Calculated properties

NbTi3CN3 in P3m1 by DFT-PBEsol (remark: doubtful: two programs disagree under PBEsol) → magnetic moment 0.10 μ_B/atom